Computed values

| compound | space group | theory | result |
|---|---|---|---|
| Ag2BaAsS4 | I222 | r²SCAN+rVV10 | occupation n_4p per As atom 2.6; occupation n_3p per S atom 4.8; VBM-referenced center of mass of the occupied S 3p partial DOS -3.69 eV |
| rock-salt NpN | - | r²SCAN | occupation n_6d per Np atom 1.7; occupied Np 6d band centre relative to E_F -3.05 eV; occupation n_5f per Np atom 3.9; occupied Np 5f band centre relative to E_F -0.90 eV; occupation n_2p per N atom 3.8; occupied N 2p band centre relative to E_F -3.49 eV |